DFT results

clean Ru(0001) surface, reaction [C5H9O2]* + Ru(tmm)(CO)3 → [C5H9O2]Ru(tmm)(CO)2* + CO (Ru(tmm)(CO)3 = tricarbonyl(trimethylenemethane)ruthenium) at a full inhibitor layer of pivalic acid (bound by tBuCOOH → C5H9O2* + ½ H2; 3.8 per nm²), less one molecule per cell,, 1.57 nm² slab cell, gas phase at 10 Pa
functional: transition-state theory on optB88-vdW//r2SCAN+rVV10
remark: not checked against measurements; from a constrained structure, not a true saddle; the products lie above the transition state; the separated products may be too high; with estimated vibrations
log10(net TOF / s⁻¹) at 150 °C, without competing reactions: -10.6
log10(net TOF / s⁻¹) at 250 °C, without competing reactions: -8.5
log10(net TOF / s⁻¹) at 350 °C, without competing reactions: -7.1

alpha-aluminium oxide in R-3c, #167, Si-vacancy pair (Si_{Al}–V_{Al}), charge -1, spin 1/2, about C1 symmetry, nucleus: O with 4 Al at 1.86 to 2.01 Å, 2.5 Å from the atom with the most spin
functional: HSE06
integrated p spin density inside the atomic PAW sphere: 0.089 electrons

bulk solid phase of LiF in Fm-3m, etch reaction LiF(s) + H2(g) → LiH(g) + HF(g)
functional: r2SCAN+rVV10
overall reaction energy per removed atom: 5.14 eV

a-SiO2 with a surface OH coverage of 4.1 per nm², (cyclopentadienyl)tris(dimethylamido)hafnium adsorbed on a full inhibitor layer of pivalic acid (bound by tBuCOOH + OH* → C5H9O2* + H2O; 2.8 per nm²), less one molecule per cell,, 1.45 nm² slab cell, gas phase at 10 Pa
functional: transition-state theory on r2SCAN+rVV10
remark: not checked against measurements; one patch of a glass that a learned potential made; the slab has a lower form; with estimated vibrations
log10(equilibrium coverage) of the molecularly adsorbed species at 250 °C, as a fraction of sites and with reactions neglected: -6.4

reaction of gaseous W(CO)6 with 2/3 Si3H8(g) to give solid WSi2, 6 CO(g) and 8/3 H2(g)
functional: ωB97M(2) with measured sublimation enthalpies and rev-vdW-DF2's formation energy of the solid
remark: the same calculation in ωB97M-V missed its lab check
change in enthalpy on reaction, ΔH, at 298 K: 1.86 eV

aluminium nitride (AlN), Y-vacancy pair (Y_{Al}–V_{Al}), net magnetization 2 μB (q = -1), 1 μB (q = -2), metastable geometry for q = -2
functional: HISS
remark: such barriers missed their lab check, and real ones can be far lower
Marcus barrier for electron capture in charge state -1: 2.13 eV
Marcus activation energy for hole capture by the defect in charge state -2: 1.08 eV

Si0.25Ge0.75(001)-(2×1) at the Si in-plane lattice parameter (ε = −3.0%), otherwise clean, reaction H* + H* → H2(g) (recombinative desorption) at the two atoms of one dimer (Si-H and Si-H), cell cross-section 2.36 nm² parallel to the surface
functional: r2SCAN+rVV10
remark: not checked against measurements; one random arrangement of the alloy
ΔE_rxn (separated products): 2.00 eV
reaction energy to the adsorbed products, before desorption: 1.94 eV
energy of desorption of the gaseous product: 0.06 eV

gas-phase dissociative ionization e⁻ + GaMe(OSiH3) → Ga(OSiH3) + CH3⁺ + 2 e⁻
functional: r2SCAN-D4//ωB97X-D3(BJ)
remark: not checked against measurements
Eth (thermochemical, 0 K): 10.95 eV

gas-phase ligand exchange between IrCl(CO)3 and BH3 to form IrH(CO)3 and BH2Cl
functional: ωB97X-D3(BJ)
length of the reacting Ir–Cl bond in the first reactant: 2.33 Å
first-reactant Mayer bond order for the Ir–Cl bond that undergoes reaction: 0.75
Hirshfeld charge of Ir in the first reactant: 0.00 e
r(B-H) for the reacting bond of reactant 2: 1.20 Å
B–H Mayer bond order in the second reactant (reacting bond): 0.98
B Hirshfeld charge (reactant 2): 0.18 e

the reaction cyclo[CCH2CH2CHCHCH2CH2CH]* + O* → cyclo[CCH2CH2CCHCH2CH2CH]* + OH* on Ir(211)
functional: rev-vdW-DF2
remark: this method missed its lab check
ΔE‡ from the separately adsorbed reactants: 1.68 eV

single rhodium adatom on the silicon (100)-(2×1) surface with one chlorine atom bonded to every dimer atom
functional: r2SCAN+rVV10
remark: this method missed its lab check on metal adatoms; may depend on the cell and k-mesh; one such structure, met by chance
adsorption energy relative to the gas-phase atom after incorporation into or restructuring of the surface: -4.953 eV

reaction [Ga(H2O)6]³⁺ + C6H4N3⁻ ⇌ [Ga(C6H5N3)(OH)(H2O)4]²⁺ + H2O in aqueous solution, ligand, in any protonation state: benzotriazole
functional: ωB97M-V/SMD//B3LYP-D4 with no outer waters
remark: this method missed its lab check; the method's mean absolute error on like measurements is 8.1 log units
log10 of the stability constant at 25 °C: 16.0
standard molar Gibbs energy of reaction at 25 °C: -91.4 kJ mol⁻¹

a single Al adatom at an A step (with a square microfacet) of Al(111)
functional: PBEsol
remark: the same calculation in r2SCAN+rVV10 missed its lab check on metal adatoms
E_ads at the step foot (vs. free atom, negative = bound): -3.680 eV

[Ge(H2SiO4)(OH)4]²⁻ in aqueous solution, trigonal bipyramidal, singlet, ligand bound by 1 O, protonated at O ×2; ligand, in any protonation state: silicate
functional: B3LYP-D4/C-PCM with no outer waters
harmonic frequency of the highest-energy normal mode: 3824 cm⁻¹

gallia (Ga2O3) in C2/m, #12, β-Ga₂O₃ prototype, setting b < c < a, β = 104°, tensile axis ∥ [10-1], other σij = 0
functional: r²SCAN
remark: past the first instability in r2SCAN
strain energy at 10% tensile strain: 57.2 meV/atom
strain energy at 10.6% tensile strain: 63.3 meV/atom
strain energy at 11.2% tensile strain: 68.9 meV/atom
strain energy at 12.5% tensile strain: 78.6 meV/atom

scandium trialuminide (Al3Sc) in Pm-3m, #221, freestanding 0.71-nm-thick (111)-oriented thin film, slab of 3 atomic layers, ordered H adlayer (3.5 atoms/nm²) on the top surface
functional: RPBE on rescaled r2SCAN geometries
DOS at EF per conductor atom: 0.412 states/(eV atom)